Computed values

With r2SCAN, averaged at 300 K, we obtain for 2H-MoTe2 (P63/mmc) a direction-averaged hole mass of 1.24 mₑ.